DFT results

At the r2SCAN level, the Y-Ru-Pd compound Y$_{4}$Ru$_{2}$Pd (R$\bar{3}$m, #166) shows a ⟨V$_{Bader}$⟩(Y) of 16.8 Å^3, a ⟨V$_{Bader}$⟩(Ru) of 33.2 Å^3 and a ⟨V$_{Bader}$⟩(Pd) of 24.1 Å^3.
According to r2SCAN, Cr$_{3}$N$_{2}$ (chromium nitride) (C2/m, #12) has a ⟨V$_{Bader}$⟩(Cr) of 9.5 Å^3 and a ⟨V$_{Bader}$⟩(N) of 9.9 Å^3.
According to r2SCAN+rVV10, CuCrTe4 (C2/m) has a ⟨V$_{Bader}$⟩(Cu) of 14.6 Å^3, a ⟨V$_{Bader}$⟩(Cr) of 12.3 Å^3 and a ⟨V$_{Bader}$⟩(Te) of 31.5 Å^3.
At the r2SCAN+rVV10 level, Cu$_{2}$CsICl$_{2}$ (P2$_{1}$/m, #11) shows a ⟨V$_{Bader}$⟩(Cs) of 36.6 Å^3, a ⟨V$_{Bader}$⟩(Cu) of 13.5 Å^3, a ⟨V$_{Bader}$⟩(I) of 41.5 Å^3 and a ⟨V$_{Bader}$⟩(Cl) of 29.9 Å^3.
According to r2SCAN+rVV10, C$_{4}$H$_{8}$N$_{4}$O$_{2}$ (P$\bar{1}$, #2) has a ⟨V$_{Bader}$⟩(C) of 7.1 Å^3, a ⟨V$_{Bader}$⟩(H) of 3.2 Å^3, a ⟨V$_{Bader}$⟩(O) of 17.8 Å^3 and a ⟨V$_{Bader}$⟩(N) of 16.0 Å^3.
At the r2SCAN+rVV10 level, C$_{2}$H$_{6}$Cd (P2$_{1}$/c, #14) shows a ⟨V$_{Bader}$⟩(Cd) of 22.4 Å^3, a ⟨V$_{Bader}$⟩(C) of 12.7 Å^3 and a ⟨V$_{Bader}$⟩(H) of 6.9 Å^3.
At the r2SCAN level, Ta$_{2}$TeO$_{8}$ (C2/m, #12) shows a ⟨V$_{Bader}$⟩(Ta) of 10.7 Å^3, a ⟨V$_{Bader}$⟩(Te) of 8.0 Å^3 and a ⟨V$_{Bader}$⟩(O) of 16.2 Å^3.
According to r2SCAN+U, CoAu$_{2}$InO$_{6}$ (cobalt gold indium oxide) (C2/c, #15) has a ⟨V$_{Bader}$⟩(Co) of 7.8 Å^3, a ⟨V$_{Bader}$⟩(Au) of 15.4 Å^3, a ⟨V$_{Bader}$⟩(In) of 12.0 Å^3 and a ⟨V$_{Bader}$⟩(O) of 10.6 Å^3.
According to r2SCAN, ZnRh5S8 (F-43m) has a ⟨V$_{Bader}$⟩(Zn) of 13.8 Å^3, a ⟨V$_{Bader}$⟩(Rh) of 15.0 Å^3 and a ⟨V$_{Bader}$⟩(S) of 19.4 Å^3.
At the r2SCAN level, the Ba-Zn-Sn compound Ba$_{2}$ZnSn (Fm$\bar{3}$m, #225) shows a ⟨V$_{Bader}$⟩(Ba) of 30.7 Å^3, a ⟨V$_{Bader}$⟩(Zn) of 34.2 Å^3 and a ⟨V$_{Bader}$⟩(Sn) of 51.2 Å^3.
At the r2SCAN level, the La-Au-Sn compound LaAu$_{3}$Sn (Cmcm, #63) shows a ⟨V$_{Bader}$⟩(La) of 21.8 Å^3, a ⟨V$_{Bader}$⟩(Au) of 24.9 Å^3 and a ⟨V$_{Bader}$⟩(Sn) of 20.7 Å^3.
According to r2SCAN, the Y-Ni compound Y$_{7}$Ni$_{16}$ (I$\bar{4}$2m, #121) has a ⟨V$_{Bader}$⟩(Y) of 14.8 Å^3 and a ⟨V$_{Bader}$⟩(Ni) of 15.6 Å^3.
According to r2SCAN+U+rVV10, Cs$_{2}$TlCu$_{2}$Cl$_{6}$ (cesium thallium copper chloride) (C2/m, #12) has a ⟨V$_{Bader}$⟩(Cs) of 39.5 Å^3, a ⟨V$_{Bader}$⟩(Tl) of 24.0 Å^3, a ⟨V$_{Bader}$⟩(Cu) of 14.8 Å^3 and a ⟨V$_{Bader}$⟩(Cl) of 31.9 Å^3.
At the r2SCAN level, the Hf-Mn-Co compound Hf$_{3}$MnCo$_{8}$ (R3m, #160) shows a ⟨V$_{Bader}$⟩(Hf) of 13.4 Å^3, a ⟨V$_{Bader}$⟩(Mn) of 12.7 Å^3 and a ⟨V$_{Bader}$⟩(Co) of 13.3 Å^3.
According to r2SCAN, the Sr-Rh-Bi compound Sr$_{2}$Rh$_{4}$Bi$_{3}$ (Cmce, #64) has a ⟨V$_{Bader}$⟩(Sr) of 18.4 Å^3, a ⟨V$_{Bader}$⟩(Rh) of 22.1 Å^3 and a ⟨V$_{Bader}$⟩(Bi) of 25.0 Å^3.
According to r2SCAN, PdCuAl2 (P4/mmm) has a ⟨V$_{Bader}$⟩(Pd) of 22.9 Å^3, a ⟨V$_{Bader}$⟩(Cu) of 16.9 Å^3 and a ⟨V$_{Bader}$⟩(Al) of 7.3 Å^3.
At the r2SCAN level, the Sc-Zr-Rh compound ScZr$_{2}$Rh$_{2}$ (Cmcm, #63) shows a ⟨V$_{Bader}$⟩(Sc) of 11.1 Å^3, a ⟨V$_{Bader}$⟩(Zr) of 16.4 Å^3 and a ⟨V$_{Bader}$⟩(Rh) of 23.8 Å^3.
At the r2SCAN level, ZrIn2Al (P4/mmm) shows a ⟨V$_{Bader}$⟩(Zr) of 17.3 Å^3, a ⟨V$_{Bader}$⟩(In) of 23.1 Å^3 and a ⟨V$_{Bader}$⟩(Al) of 18.8 Å^3.
According to r2SCAN, ZrBeGe (zirconium beryllium germanide) (P6$_{3}$/mmc, #194) has a ⟨V$_{Bader}$⟩(Zr) of 14.8 Å^3, a ⟨V$_{Bader}$⟩(Be) of 4.1 Å^3 and a ⟨V$_{Bader}$⟩(Ge) of 26.5 Å^3.
At the r2SCAN level, the La-Co-In compound La$_{11}$Co$_{5}$In (C2/m, #12) shows a ⟨V$_{Bader}$⟩(La) of 28.7 Å^3, a ⟨V$_{Bader}$⟩(Co) of 25.4 Å^3 and a ⟨V$_{Bader}$⟩(In) of 44.9 Å^3.
At the r2SCAN level, Pd$_{14}$SnSb (palladium tin antimonide) (P4/mmm, #123) shows a ⟨V$_{Bader}$⟩(Pd) of 15.5 Å^3, a ⟨V$_{Bader}$⟩(Sn) of 14.9 Å^3 and a ⟨V$_{Bader}$⟩(Sb) of 16.3 Å^3.
According to r2SCAN, the Au-Bi compound Au$_{2}$Bi (I4/mmm, #139) has a ⟨V$_{Bader}$⟩(Au) of 21.1 Å^3 and a ⟨V$_{Bader}$⟩(Bi) of 22.7 Å^3.
At the r2SCAN level, the Mn-Pd-Zn compound Mn$_{3}$Pd$_{6}$Zn (P$\bar{1}$, #2) shows a ⟨V$_{Bader}$⟩(Mn) of 11.2 Å^3, a ⟨V$_{Bader}$⟩(Pd) of 17.0 Å^3 and a ⟨V$_{Bader}$⟩(Zn) of 11.6 Å^3.
According to r2SCAN, Y3Co2In (P4/mmm) has a ⟨V$_{Bader}$⟩(Y) of 16.7 Å^3, a ⟨V$_{Bader}$⟩(Co) of 24.6 Å^3 and a ⟨V$_{Bader}$⟩(In) of 32.6 Å^3.